First-principles data

We ran DFT-r2SCAN on the N_O-v_O associate in rhombohedral perovskite lanthanum aluminate (charge +3, atom: N with 1 O at 1.64 Å, 2 Al at 1.87 to 2.21 Å and 4 La at 2.61 to 3.00 Å, part of the defect) and found that its net Bader charge on N in the ground state is -1.24 e.
When a shorted capacitor of wurtzite Al0.67Sc0.33N (0001) between Pt(111) electrodes (8 cation planes thick, ordered alloy with zigzag chains of the rarer cation, fcc Pt strained to fit the film, abrupt single-domain model, with 1 N removed and 1 O added for each outermost cation at its top interface, polarized away from the top interface, at the interface that the polarization points away from) is calculated with r2SCAN+rVV10 (remark: not checked against measurements), the d(outermost film cations–first electrode plane) is 2.91 Å, the buckling of the first electrode layer is 0.09 Å, the QTAIM charge per unit area on the closer half of the electrode is -2.33 e/nm², the ⟨q_Bader⟩ of the film's outermost O atoms is -1.61 e and the largest outward offset of the film's O from its terminal cation layer is 0.26 Å.
When the reaction Rh(acac)(cod)* → Rh(cod)* + acac* on Rh(111) precovered with 5.7 NH per nm² (1.57 nm² cell, acac: acetylacetonate, cod: 1,5-cyclooctadiene) is calculated with optB88-vdW//rev-vdW-DF2 (remark: the same calculation in rev-vdW-DF2 missed its lab check on clean surfaces' barriers; any barrier to entering the layer is left out), the E_TS relative to the gas-phase reactant is -0.31 eV.
When the Y_La-Y_La associate in hexagonal lanthanum oxide (charge -1, spin 1/2, about C1 symmetry, nucleus: La with 7 O at 2.31 to 2.74 Å, 3.97 Å from the atom with the most spin) is calculated with DFT-HSE06 (remark: the defect's images may have set the spin's place), the integrated spin magnetization in the atom's Voronoi volume is 0.006 electrons, the d-orbital spin population in the atom's PAW sphere is 0.003 electrons and the N_f↑ − N_f↓ in the atom's PAW sphere is 0.002 electrons.
When the Ca_Hf-N_O associate in m-hafnium oxide (charge -2, spin 1/2, on the O site with 4 Hf at a mean 2.20 Å, about C1 symmetry, nucleus: O with 3 Hf at 2.04 to 2.17 Å, 2.77 Å from the atom with the most spin) is calculated with DD-PBE0 on HSE06 geometries, the isotropic ¹⁷O HFCC is -9.20 MHz, the anisotropic ¹⁷O hyperfine coupling constant b (A∥ = a + 2b) is -5.70 MHz, the nuclear quadrupole coupling constant of ¹⁷O is -0.69 MHz and the integrated spin magnetization in the atom's Voronoi volume is 0.033 electrons.
When Pd_Ge in rutile germanium dioxide (N↑ − N↓ equivalent to 0 μB at q = 0 and 1 μB at q = -1) is calculated with DFT-HSE06 (remark: such values missed their lab check), the Franck–Condon shift d_FC in charge state 0, from the geometry of charge state -1 is 1.05 eV, the Huang–Rhys factor in charge state 0, starting from the geometry of charge state -1 is 14, the energy of the effective phonon mode at charge 0, 1D configuration coordinate for the 0/-1 transition is 67 meV, the Franck–Condon shift d_FC in charge state -1, from the geometry of charge state 0 is 1.11 eV, the Huang–Rhys factor in charge state -1, starting from the geometry of charge state 0 is 15 and the energy of the effective phonon mode at charge -1, 1D configuration coordinate for the 0/-1 transition is 67 meV.
We ran DFT-r2SCAN on Ga-doped layered hexagonal Zn0.67Mg0.33O with charge-compensating cation vacancies (Ga on 8.33%, vacancies on 4.17% of cation sites), layers held flat (zero pressure, one Zn26Mg16Ga4O48 SQS) (remark: not checked against measurements) and found that its lattice parameter a is 3.433 Å and its unit-cell dimension along the c axis is 4.344 Å.
When B(CH3)3 + CH3CH2OH → B(CH3)2(OCH2CH3) + CH4 (gas-phase protonolysis) is calculated with PW6B95-D3(BJ)//ωB97X-D3(BJ), the enthalpy change from reactants to products at 298 K is -147.0 kJ mol⁻¹.
We ran r2SCAN on HSE06 geometries on the Mg_Al-Zn_Al associate in aluminum nitride (AlN) (charge -1, spin 1/2, about Cs symmetry, nucleus: Al with 4 N at 1.85 to 1.91 Å, 2.97 Å from the atom with the most spin) and found that its quadrupole coupling constant C_Q(²⁷Al) is -4.09 MHz and its integrated spin magnetization in the atom's Voronoi volume is -0.004 electrons.
We ran DFT-r2SCAN on gallium antimonide (GaSb) [F-43m] (triaxial tension, σ_1 = σ_2 = σ_3) and found that its stress under hydrostatic tension at 12% mean linear strain is 7.93 GPa, its stress under hydrostatic tension at 14% mean linear strain is 8.02 GPa, its stress under hydrostatic tension at 16% mean linear strain is 8.00 GPa and its stress under hydrostatic tension at 18% mean linear strain is 7.83 GPa.
We ran DFT-HSE06 on the Sn_Ga-v_Ga associate in gallium arsenide (GaAs) (ground-state structure at each charge state q) (remark: it may have changed its form) and found that its charge transition level ε(0/-1) relative to the VBM at -2% biaxial strain in the (001) plane, most favorable defect orientation is 0.217 eV.
When the elementary step CH3OH* ⟶ CH2OH* + H* on an Ir(111) surface precovered with hexafluoroacetylacetonate at 1.9 nm⁻² (1.61 nm² cell, hfac: hexafluoroacetylacetonate) is calculated with rev-vdW-DF2, the C-H bond length in the transition state (breaking bond) is 1.47 Å, the magnitude of the TS imaginary frequency with the slab atoms held fixed is 740 cm^-1, the Q_ads^TS (Bader, net) is 0.19 e and the ΔZPE‡ (forward) is -0.14 eV.